orthorhombic RbLiCuAlSnS₅ in P222₁, (100) slab | r2SCAN meta-GGA | surface formation energy: 0.36 J m⁻²
rhombohedral HfTi₂VO₆ in R3, (112̄3) slab | r2SCAN meta-GGA | surface formation energy: 1.49 J m⁻²
monoclinic CsAuGa₂S₄ in P2/m, (111) slab | r2SCAN+rVV10 | surface formation energy: 0.29 J m⁻²
Zr2VCo2IrGeBi2 in Imm2, (100) surface, no spin | r2SCAN meta-GGA | surface formation energy: 1.32 J m⁻²
tetragonal Ti₂Ru₄SnSi in I4₁/amd, (110) slab | r2SCAN+rVV10 | surface formation energy: 2.69 J m⁻²
orthorhombic InAlAs₂ in Pna2₁, (320) slab | r2SCAN+rVV10 | surface formation energy: 0.76 J m⁻²
trigonal zinc tantalate in P3̄, (0001) slab | r2SCAN meta-GGA (remark: may be polar) | surface formation energy: 1.61 J m⁻²
orthorhombic Ho₃Cu₃AlSi₂ in Amm2, (051) slab | r2SCAN meta-GGA | surface formation energy: 1.58 J m⁻²
trigonal Li₃AcAs₂ in P3̄m1, (011̄2) slab | r2SCAN meta-GGA | surface formation energy: 0.68 J m⁻²
orthorhombic Sr₂BiGaS₅ in Pnma, (010) slab | r2SCAN+rVV10 | surface formation energy: 0.50 J m⁻²
NaSbSe2 in C2/c, (22-1) surface | r2SCAN+rVV10 | surface formation energy: 0.37 J m⁻²
tetragonal AcCuBi₂ in I4/mmm, (001) slab | r2SCAN+rVV10 | surface formation energy: 1.01 J m⁻²
Co5Rh6Si in P4/mmm, (100) surface | r2SCAN meta-GGA | surface formation energy: 2.09 J m⁻²
triclinic Hf₂ON₂ in P1, (3̄11) slab | r2SCAN meta-GGA | surface formation energy: 1.53 J m⁻²
L10 TaIr, (101) slab | r2SCAN meta-GGA | surface formation energy: 2.45 J m⁻²
YPdIn2 in Cmcm, (170) surface | r2SCAN meta-GGA | surface formation energy: 1.08 J m⁻²